Computed values

An In atom (bonded to 6 O at 2.11 to 2.44 Å) in amorphous In-Ga-Zn oxide (In:Ga:Zn = 3:2:1) (defect-free, quenched sample 1) was studied in r2SCAN (remark: such values missed their lab check, which had only other elements; a learned potential made the glass), where its ¹¹⁵In NMR quadrupolar coupling parameter C_Q equals -217 MHz and its quadrupole asymmetry parameter η equals 0.89.
hexagonal pentanickel tetraphosphide in P63mc was studied in rev-vdW-DF2 (remark: not checked against measurements), where its formation energy (from solid Ni and black phosphorus) equals -0.49 eV/atom.
An O atom (bonded to 1 Ga and 2 Zn; 3.74 Å from the defect) at an O vacancy holding one H (charge +1; as H on metal; the missing O was bonded to 3 In; nearest metals In at 1.9 Å, In at 2.1 Å, In at 2.1 Å, Zn at 3.2 Å and Zn at 3.4 Å) in low-density amorphous structure of InGaZnO4 at 4.75 grams per cubic centimetre was studied in r2SCAN (remark: such values missed their lab check; a learned potential made the glass), where its ¹⁷O C_Q equals 4.60 MHz and its quadrupole asymmetry parameter η equals 0.89.
near-interfacial V_O defect with one H atom added, a-HfO2 on a-SiO2 (0.3 Å into the a-HfO2 from interface 1) was studied in HSE06 (remark: one site in one model; its depth differs with its charge), where its integrated spin density in charge state -1 equals 0.00 μB, its nearest-neighbour distance of the H atom (H–Hf), q = -1 equals 1.974 angstrom and its IAO charge on the hydrogen atom (q = -1) equals -0.27 e.
a rearranged configuration of F-bearing a-HfO2 after HF adsorption at 5.0 molecules/nm² (surface unit cell of 1.20 nm²) was studied in r2SCAN+rVV10 (remark: a rebuilt layer, which a real surface needn't reach; one patch of a glass that a learned potential made), where its valence band maximum of the slab's upper half relative to vacuum equals -8.29 eV and its conduction band minimum of the slab's upper half relative to vacuum equals -3.11 eV.
Within HSE06 (partly with r2SCAN force constants) + T-matrix and Boltzmann transport, Ti_Ge in germanium (N_defect = 1E+20 cm-3, zero defect charge) (remark: the same calculation in r2SCAN missed its lab check; from a small supercell, whose images affect the defect strongly) is found to have a lattice thermal conductivity at room temperature with defect scattering from the mass difference only of 64.0 W/m-K and a phonon thermal conductivity at room temperature with defect-induced force-constant changes but no mass difference of 36.6 W/m-K.
Within PBE0-D3(BJ)//ωB97X-D3(BJ), the gas-phase dissociative ionization e⁻ + CoCp(CO)(NH3) → CoCp(NH3) + CO⁺ + 2 e⁻ (remark: not checked against measurements; the double hybrid and the other functionals disagree; a ground state's spin is unsure) is found to have a thermochemical reaction threshold ΔE(0 K) of 15.29 eV.
Within r2SCAN+rVV10, a surface Mo atom (bonded to 10 Mo, and to Mo of the adsorbate; level with the adsorbate-free surface's top heavy atom; one of 2 alike) beside reacted MoCl5 (split into ClMo (on Mo) and 4 × Cl (on Mo)) on bare Mo(110) slab (adsorbate coverage of 0.89 per nm²) (remark: other products may be lower) is found to have a smallest bond length d(Mo–Mo) of 2.66 angstrom, a longest Mo-Mo bond distance of 3.16 angstrom and a Mo–Mo bond length to the adsorbate of 2.44 angstrom.
An O atom (bonded to 2 In and 2 Zn; 3.20 Å from the defect) at interstitial H (charge +1; as a hydroxyl; nearest metals Zn at 2.5 Å, Zn at 2.5 Å, Zn at 2.5 Å, In at 2.6 Å and In at 2.7 Å) in amorphous 2:1:2 indium-gallium-zinc oxide was studied in LAK on r2SCAN geometries (remark: such values missed their lab check; a learned potential made the glass; the structure isn't a minimum in HSE06), where its ¹⁷O C_Q equals -1.41 MHz.
The etch step (*O)2SiF(OH) + HF(g) + H2O(g) → (*O)2SiF2 + H2O(g) + H2O(g) (HF replacing OH, with H2O as the proton's relay) on amorphous SiO2 surface with 4.1 OH nm⁻² (initial bond lengths at one Si site: Si–F 1.59 Å, Si–O 1.59, 1.61, 1.63 Å, cell area 1.45 nm²) was studied in rev-vdW-DF2//r2SCAN+rVV10 (remark: not checked against measurements; one patch of a glass that a learned potential made; one site of one small amorphous model; the reference surface relaxed to a lower form; the surface is metastable, as it has a lower form), where its initial-state coadsorption energy E_coads for both molecules (negative values indicate binding) equals -1.24 eV and its reaction energy from the separated reactants to the separated products equals -0.20 eV.
Within transition-state theory on rev-vdW-DF2//r2SCAN+rVV10, the reaction [C5H7O2]* + MoCl5 → Cl* + [C5H7O2]MoCl4 at a full inhibitor layer of acetylacetone (enol) (bound by Hacac + NH2* → C5H7O2* + NH3; 3.4 per nm²) on amorphous Si3N4 with surface densities of 4.3 NH2 and 4.3 NH per nm² (1.16 nm² surface unit cell, gas-phase pressure of 10 Pa) (remark: not checked against measurements; a higher saddle may lie on the way; from a constrained structure, not a true saddle; its edge-sharing tetrahedra may be unusually reactive; one patch of a glass that a learned potential made; the slab has a lower form; with estimated vibrations) is found to have a log10 of the net turnover frequency in s⁻¹ at 250 °C, neglecting competing reactions of -27.9, a log10 of the net turnover frequency in s⁻¹ at 400 °C, neglecting competing reactions of -22.2 and a log10 of the net turnover frequency in s⁻¹ at 550 °C, neglecting competing reactions of -18.5.
B at the (11-24)[1-100] symmetric tilt grain boundary in hcp Ru (one solute atom per 0.65 nm²) was studied in RPBE (remark: only its sign in r2SCAN was checked against measurements), where its Rice-Wang strengthening energy per solute atom (positive = strengthening, negative = embrittling), solute left at its as-cleaved site equals 0.41 eV.
Heusler InZrAu2 in Fm-3m (relaxed using the r2SCAN functional) was studied in r2SCAN + Boltzmann transport with a constant relaxation time (remark: this method missed its lab check on Hall coefficients for a constant mean free path), where its weak-field ordinary Hall coefficient at 295 K equals -4.33 ×10⁻¹⁰ m³/C.
Within LDA, a bilayer of MoSSe (S-Mo-Se from the bottom) sliding from AbA BaB to AbA CbC stacking (sites labeled bottom to top, uppercase for anions and lowercase for cations) (remark: not checked against measurements; the LDA lacks long-range dispersion) is found to have an interlayer binding energy for AbA BaB stacking of 13.57 meV/Å².
Within transition-state theory on optB88-vdW//r2SCAN+rVV10, the reaction SiMe(NMe2)3 → SiMe(NMe2)2* + NMe2* (SiMe(NMe2)3 = tris(dimethylamino)(methyl)silane) on amorphous Al2O3 with 7.2 OH per nm² (1.11 nm² cell, gas at 10 Pa) (remark: r2SCAN+rVV10 missed its lab check on sticking probabilities; a lower path may exist; one patch of a glass that a learned potential made; other bonds change too; the slab has a lower form; with estimated vibrations) is found to have a log10 of the net turnover frequency in s⁻¹ at 150 °C, neglecting competing reactions of -12.4, a log10 of the net turnover frequency in s⁻¹ at 250 °C, neglecting competing reactions of -11.1, a log10 of the net turnover frequency in s⁻¹ at 350 °C, neglecting competing reactions of -10.3 and a log10 of the net turnover frequency in s⁻¹ at 450 °C, neglecting competing reactions of -9.7.
Within scalar-relativistic LDA, a two-atom system of uncharged Co and Cs in free space (lowest-energy state found, with respect to the isolated atoms) (remark: not checked against measurements) is found to have an energy relative to the separated atoms at R = 0.3 Å of 9024.3 eV, an energy relative to the separated atoms at R = 0.35 Å of 6062.6 eV, an energy relative to the separated atoms at R = 0.4 Å of 4250.3 eV, an energy relative to the separated atoms at R = 0.45 Å of 3020.8 eV, an energy relative to the separated atoms at R = 0.5 Å of 2151.7 eV and an energy relative to the separated atoms at R = 0.6 Å of 1162.5 eV.